Computed values

compound, space group, system, functional, result
rhombohedral PbSnI₆, #146, -, PET-OMat-S+D3(BJ) (machine-learned potential), GH 5.97 GPa; Hill-averaged Young's modulus 15.37 GPa; elastic constant C11 21.77 GPa; elastic constant C12 8.13 GPa; elastic constant C13 7.39 GPa; elastic constant C33 19.15 GPa
cubic AuAgCd₂, #225, in the AuAgZn₂ lattice, MACE-MPA-0 (machine-learned potential), GH 37.25 GPa; Hill-averaged Young's modulus 105.9 GPa; elastic constant C11 226.9 GPa; elastic constant C12 220.6 GPa; elastic constant C44 109.5 GPa; Hill-averaged Poisson ratio 0.421